First-principles data

formula  space group  case  functional  remark  result
cubic AlMo3  Pm-3n  Au_Mo defect  r²SCAN  -  QTAIM atomic charge q(Au) -1.60 e; local magnetic moment on Au 0 Bohr magnetons; V_rel 3.5 Å3; nearest Au–Mo separation 2.61 angstrom; nearest Au–Al separation 2.75 angstrom
diamond(100)(2×1) with a single F on every dimer atom  -  etch step (*C)2(*CF)CF + HF(g) → (*C)2CF2 + *CHF (HF breaking the C-C dimer bond), cell area 1.01 nm²  r2SCAN+rVV10  not checked against measurements  reactant adsorption energy (negative if bound) -0.12 eV; reaction energy ΔE_r (product relative to isolated reactants) 5.40 eV
B/La co-doped zinc-blende AlN (8.33% B and 8.33% La, as fractions of cation sites)  -  σ = 0, single SQS configuration, Al40B4La4N48  r²SCAN  not checked against measurements  energy relative to the wurtzite phase 53.0 meV per formula unit
4H-SiC(000-1), with one H on each top C atom, after adsorbing 6.1 HCl per nm²  -  removal of one surface atom as SiCl3(g), 0.98 nm² cell  rev-vdW-DF2//r2SCAN+rVV10  not checked against measurements; a rebuilt layer, which a real surface needn't reach; an upper bound; on the hexagonally stacked one of this polytype's two terraces  removal energy at the easiest site found, with any ligands taken from the surface 2.94 eV
V_O defect in the interface region of SiO2 on Si(001)  -  0.0 Å into the Si from interface 1, total charge 0, reaction: among the atoms of Si-Si + HCl, a step that breaks Si-Si and Cl-H and forms Si-H, Si-H and Si-Cl  r²SCAN  one path at one site in one model; a more direct path may be much lower; not checked against measurements  energy of the transition state with respect to the neutral site plus free HCl 1.78 eV
isolated Pt atom adsorbed at the B-type ledge of Ti(0001) (triangular microfacet geometry)  -  -  GGA-PBEsol  -  step attachment energy at the ascending step edge, relative to the terrace (negative if bound to the step) -0.279 eV
tetragonal HfSiO4  I4_1/amd  V_O–La_Hf complex, charge -2, spin 1/2, about Cs symmetry, nucleus: O with 1 Si at 1.62 Å, 1 Hf at 2.08 Å and 1 La at 2.48 Å, 5.16 Å from the atom with the most spin, mean of 2 alike  r2SCAN on HSE06 geometries  -  nuclear quadrupole coupling constant of ¹⁷O -3.78 MHz; Voronoi spin population of the atom 0.027 electrons
fluorinated (-111)-oriented slab of monoclinic ZrO2 with 18.0 × 10¹⁴ fluorine atoms per cm²  -  ligand transfer F* + SOCl2 → Cl* + SOFCl, which hands Cl to a top Zr atom (originally bonded to 5 F and 3 O), 1.33 nm² supercell  r2SCAN+rVV10  this method missed its lab check on barriers; a lower path may exist; other bonds change too; the barrier may be largely the molecule's release from another site; the ligand ends on another atom; the products lie above the transition state; the saddle covers only part of the step; the saddle may be that of another motion; the starting site has a lower form; the surface is metastable, as it has a lower form  maximum energy climb along the path through desorption, from any state to a later one 1.08 eV
bare (0001)-oriented cobalt surface  -  P atom (bonded to 3 Co of the surface) of reacted PCl3 (split into P (on Co) and 3 × Cl (on Co)), adsorbed at an areal density of 1.19/nm²  RPBE ΔSCF on r2SCAN+rVV10 geometries  its lab check passed, but had no case like this; other products may be lower  P 2p3/2 binding energy (referenced to the Fermi level, calibrated to one measured line) 128.02 eV
interstitial hydrogen near the interface between GeO2 and Ge(110)  -  bonded to 2 Ge (charge +1) or 1 Ge (charge -1), 2.4 Å into Ge from interface 2  r²SCAN  one site in one model; shallow levels aren't counted  stable defect charge state q from VBM to CBM of Ge 1 e
homogeneous gas reaction Sn(CH3)4 + SiHCl → Sn(SiHClCH3)(CH3)3 (bond insertion)  -  -  ωB97M-V//ωB97X-D3(BJ)  this method missed its lab check on activation energies  enthalpy barrier at 298 K with respect to the free reactants on the singlet potential energy surface 19.5 kJ/mol
cubic Zn3MgSe4  P-43m  Nb_Mg defect, ordered alloy  HSE  -  zero-phonon line energy E_ZPL for capture of an electron by the defect with charge +2 2.01 eV; relaxation energy for electron capture in charge state +2 0.33 eV; mean phonon energy E_ph for capture of an electron by the +2 charge state 24 meV; lower bound on the Huang–Rhys factor S for electron capture in charge state +2 13.5; classical nonradiative multiphonon (NMP) barrier for electron capture in charge state +2 2.17 eV; emission maximum assuming radiative electron capture by a center of charge +2 1.68 eV
AlN(10-10) with all top-layer Al and N atoms singly terminated by OH and H, respectively  -  etch step *Al + *NH + HCl(g) + H2O(g) → *Al-Cl + *NH-H + H2O(g) (HCl splitting its H-Cl bond over Al and NH, with H2O as the proton's relay), cell area 0.93 nm²  r2SCAN+rVV10  not checked against measurements; the surface is metastable, as it has a lower form  energy of co-adsorption of both molecules prior to reaction (exothermic negative) -1.09 eV; ΔE (separated reactants → separated products) 1.58 eV; relative energy of the adsorbed product state (separated reactants = 0) 1.06 eV
cubic W  Pm-3n  Be_i migration  optB86b-vdW on r2SCAN geometries  the same calculation in r2SCAN missed its lab check  height of the highest saddle point above the substitutional configuration of the diffusing atom 2.83 eV
clean m-HfO2(-111)  -  N atom (in C8H24N4Ta; bonded to 2 C and Ta; N-C 1.46 Å, N-Ta 1.99 Å) of the adsorbed product of the step Ta(NMe2)5 → Ta(NMe2)4* + NMe2*, adsorbed at an areal density of 0.76/nm²  PBEsol ΔSCF on r2SCAN+rVV10 geometries  not checked against measurements; the product may have lower forms  core-level N 1s binding-energy shift relative to N bonded to 2 C and Ta in gaseous Ta(NMe2)5, a mean over 5 such atoms 0.90 eV
cubic BAs  F-43m  Cr on B's site, in its lowest form at each charge  HSE  not checked against measurements  lowest eigenvalue of the elastic dipole tensor in charge state -1, with the Fermi level at the VBM (positive for lattice expansion) 7.9 eV; P_2 (principal elastic dipole components ordered P_1 ≤ P_2 ≤ P_3, positive = expansive), q = -1, E_F = E_VBM 19.3 eV; largest elastic dipole eigenvalue at charge -1, Fermi energy at the valence-band maximum (positive if the lattice expands) 19.3 eV
In-Ga-Zn oxide (amorphous, 3:1:2 metal atomic ratio)  -  In atom (bonded to 6 O; 3.96 Å from the defect) at interstitial H (charge -1; as a hydroxyl; nearest metals Ga at 2.4 Å, Ga at 2.5 Å, In at 2.6 Å, In at 2.7 Å and Zn at 3.2 Å)  LAK on r2SCAN geometries  such values missed their lab check, which had only other elements; a learned potential made the glass; it may ionize in a larger cell; metals trap two of the electrons, and in HSE06 such forms are almost never as stable as charge +1; the sign means little, as η is near 1  ¹¹⁵In quadrupolar coupling constant C_Q 162 MHz
gas-phase dissociative ionization e⁻ + MgCl(NEtMe) → MgCl + NEtMe⁺ (rearranged) + 2 e⁻  -  -  ωB97M-V//ωB97X-D3(BJ)  not checked against measurements  0 K thermochemical limit for the reaction 8.15 eV
GaAs  -  vanadium incorporated on the Ga sublattice, charge -1, spin 3/2, about C3v symmetry, nucleus: V with 4 As at 2.50 to 2.51 Å, part of the defect and with the most spin  HSE  -  Voronoi spin population of the atom 2.781 electrons; l = 0 projected spin population in the atom's PAW sphere 0.026 electrons; p-projected spin magnetization within the atom's PAW sphere 0.026 electrons; d-orbital spin population in the atom's PAW sphere 2.434 electrons
reaction of Ta(CH3)3Cl2 with HBr to form Ta(CH3)2BrCl2 and CH4 in the gas phase  -  -  ωB97M-V//ωB97X-D3(BJ)  -  κ_Eckart (highest TS, 100 °C) 1.1; κ_Eckart (highest TS, 200 °C) 1; κ_Eckart (highest TS, 300 °C) 1; κ_Eckart (highest TS, 400 °C) 1
HfO2:Sr,W (3.12 and 3.12 cat%, respectively) in the monoclinic P21/c phase  -  σ = 0, single SQS configuration, Hf30SrWO64  HSE06 on r2SCAN+rVV10 geometries  not checked against measurements  energy relative to the polar orthorhombic Pca2_1 phase -57.1 meV per formula unit
antipolar o-ZrO2 (Pbca) doped with 3.12 cat.% La and with H on 1.56% of the anion sites  -  σ = 0, single SQS configuration, Zr31LaO63H  GGA-PBEsol  not checked against measurements  short lattice constant of the pseudocubic cell 5.039 angstrom; intermediate pseudocubic lattice parameter 5.089 angstrom; largest pseudocubic lattice parameter 5.257 angstrom
monolayer MoS2 with top-side S vacancies at one per 16 top S sites  -  etch step PF3(g) → F (on 2 Mo) + PF2 (near the surface, with no covalent bond to it) (PF3 breaking its P-F bond), cell area 1.40 nm²  transition-state theory on HSE06-D3(BJ)//r2SCAN+rVV10  not checked against measurements  log10 of the reaction rate per free site in s⁻¹ from the gas phase at 1 Torr and 25 °C -21.2; log10 of the reaction rate per free site in s⁻¹ from the gas phase at 1 Torr and 250 °C -11.1; log10 of the reaction rate per free site in s⁻¹ from the gas phase at 1 Torr and 600 °C -5.4; base-10 logarithm of the first-order rate constant in s⁻¹ for reaction of the adsorbed reactant at 25 °C -15.8; base-10 logarithm of the first-order rate constant in s⁻¹ for reaction of the adsorbed reactant at 250 °C -3.8; base-10 logarithm of the first-order rate constant in s⁻¹ for reaction of the adsorbed reactant at 600 °C 2.7
amorphous form of In2O3  -  In atom (bonded to 6 O; 3.95 Å from the defect) at an O vacancy (charge 0; the missing O was bonded to 4 In; nearest metals In at 1.9 Å, In at 2.1 Å, In at 2.3 Å, In at 2.8 Å and In at 3.9 Å)  r²SCAN  such values missed their lab check, which had only other elements; a learned potential made the glass; the structure isn't a minimum in HSE06; it may ionize in a larger cell  ¹¹⁵In quadrupolar coupling constant C_Q -150 MHz; quadrupolar asymmetry 0.68